With r²SCAN+rVV10, we obtain for the reaction SiH3CH3(g) → SiH2CH3* + H* (dissociative adsorption; SiH2CH3 goes to the Sn atom and H to the Ge atom) at neighbouring atoms of two dimers in one row (bare Ge and bare Sn) on unpassivated, adsorbate-free Ge(001) surface, 2×1 (2.56 nm² slab cell) (remark: this method missed its lab check on barriers) an activation energy from the adsorbed state of 0.78 eV, a transition state energy with respect to the isolated reactants of 0.28 eV, a barrier for the reverse reaction of 1.34 eV and an overall energy barrier (largest rise from any state to a later one) of 0.78 eV.
With r²SCAN+rVV10, we obtain for the etch step Cl2(g) → Cl (held as an anion, near the surface but with no covalent bond to it) + Cl (on a further Si and a further Si), with the surface's Si-Si parted (the first reaction of Cl2 near the Ge-Si back bond of (*Si)2(*SiCl)GeCl; Ge in place of the reacting Si atom) on dimer-reconstructed Si(100)-(2×1) surface with each dimer atom capped by one Cl (lateral cell area of 1.18 nm²) (remark: this method missed its lab check on barriers; another bond may react more easily) an activation energy from the adsorbed state of 0.80 eV, a TS energy relative to separated reactants of 0.60 eV, a reverse activation barrier, Ea,rev of 0.39 eV and an overall barrier (largest rise from any state to a later one) of 0.80 eV.
With r²SCAN+rVV10, we obtain for the etch step *Zr + *OH + HCl(g) → *Zr-Cl + H2O(g) (HCl turning OH into H2O) on hydroxylated monoclinic ZrO2(001), with 7.5 bridging OH per nm² (periodic slab with a lateral area of 1.07 nm²) (remark: not checked against measurements; no saddle was found; the barrier from the intact adsorbed state is unknown) a kinetic barrier from the starting point of the reaction pathway of 0.00 eV.
With rev-vdW-DF2//r²SCAN+rVV10, we obtain for the reaction H(g) + Cl* → HCl(g) (abstraction by a radical) at a surface Ge atom next to Si on Cl-covered Si(001)-2×1 (2.36 nm² slab cell) (remark: r2SCAN+rVV10 missed its lab check on barriers) an activation energy from the adsorbed state of 0.02 eV, a transition state energy with respect to the isolated reactants of -0.05 eV, an Ea,rev (from adsorbed products) of 1.11 eV and an overall reaction barrier, maximum energy rise from any state to a subsequent state, including product desorption of 0.13 eV.
With RPBE//r²SCAN+rVV10, we obtain for the etch step (*O)3SiF + H2O(g) → (*O)2SiF(OH) + *OH (H2O breaking the Si-O back bond) on amorphous SiO2 with an OH coverage of 4.1 nm⁻² (initial first coordination shell of one Si: F at 1.59 Å and O at 1.60, 1.63, 1.63 Å, in-plane cell area 1.45 nm²) (remark: r2SCAN+rVV10 missed its lab check on barriers; one patch of a glass that a learned potential made; one site of one small amorphous model; the reference surface relaxed to a lower form; the surface is metastable, as it has a lower form) an activation energy from the adsorbed state of 1.49 eV, a TS energy relative to separated reactants of 1.12 eV and a reverse activation barrier, Ea,rev of 2.07 eV.
With HSE06-D3(BJ)//r²SCAN+rVV10, we obtain for the reaction O-H* + MoF6 → O-MoF5* + HF (with that O pulled off the surface) on amorphous HfO2 with 6.7 OH/nm² (lateral cell area: 1.19 nm²) (remark: r2SCAN+rVV10 missed its lab check on barriers; a higher saddle may lie on the way; a lower path may exist; includes a rearrangement of the surface; one patch of a glass that a learned potential made; other bonds change too) an activation barrier from the adsorbed state of 0.90 eV.
Calculations on the reaction APTES → C9H22NO3Si* + H* (by C-H scission; APTES = (3-aminopropyl)triethoxysilane) on bare Ru(0001) (1.01 nm² cell) with r²SCAN+rVV10 (remark: this method missed its lab check on barriers; crowded by its periodic images) yield an activation barrier from the adsorbed state of 0.39 eV and a TS energy relative to separated reactants of -2.24 eV.
With optB88-vdW//r²SCAN+rVV10, we obtain for the reaction Mo(CO)5* + H2 → Mo(CO)5(H2) (which leaves the surface) on a-Ta2O5 (4.7 OH nm⁻²) with adsorbed Mo(CO)5 formed from Mo(CO)6 by release of CO (lateral cell area: 1.27 nm²) (remark: not checked against measurements; one patch of a glass that a learned potential made; the slab has a lower form) an activation barrier from the adsorbed state of 0.75 eV, a TS energy relative to separated reactants of 0.59 eV, a ΔE_rxn (separated reactants → adsorbed products) of 0.25 eV, an energy of the separated products relative to the separated reactants of 1.07 eV and a by-product desorption energy of 0.82 eV.
Calculations on the reaction OH* + AcOH → OAc* + H2O (AcOH = acetic acid) on Cu2O(100) surface bearing 5.6 bridging OH groups per nm², representing the native oxide of copper (lateral cell area: 1.43 nm²) with r²SCAN+rVV10 (remark: this method missed its lab check on barriers) yield an activation barrier from the adsorbed state of 0.49 eV and a TS energy relative to separated reactants of -0.46 eV.
With r²SCAN+rVV10, we obtain for the reaction B-O + NH3 → B-NH2 + H-O of one molecule with one B-O bond in borosilicate glass with an atomic ratio B:Si = 4:15 (modeled as Si30B8O72) (B–O scission at a site chosen as representative, 1.36 Å bond, target B bound to 3 O, leaving-group O shared by 1 B and 1 Si with a bridging angle of 145°) (remark: barely checked against measurements; the glass is a bond-switching model; other bonds change too; probably about 0.2 eV too low, to judge by coupled cluster on molecules; includes the molecule's move from another atom, where it may react more easily) an Ea (from the molecule's lowest state next to the bond) of 1.82 eV.
With r²SCAN+rVV10, we obtain for the reaction OctPO3H2 → C8H18O3P* + H* (by O-H scission; OctPO3H2 = octylphosphonic acid) on amorphous Al2O3 with 7.2 OH/nm² (lateral cell area: 2.22 nm²) (remark: this method missed its lab check on barriers; includes a surface proton's move; one patch of a glass that a learned potential made; other bonds change too; the slab has a lower form) an activation barrier from the adsorbed state of 0.68 eV.
With ωB97M-V//r²SCAN+rVV10, we obtain for the reaction N-H* + SiCl4 → N-SiCl3* + HCl (first ligand exchange) on β-Si3N4(0001) with 6.0 NH2 and 6.0 NH per nm² (1.50 nm² cell) (remark: r2SCAN+rVV10 missed its lab check on barriers; a lower path may exist) an activation energy from the adsorbed state of 0.16 eV, a transition state energy with respect to the isolated reactants of -0.28 eV, an activation energy of the reverse reaction starting from an intermediate of 0.17 eV and an overall reaction barrier, maximum energy rise from any state to a subsequent state, including product desorption of 0.22 eV.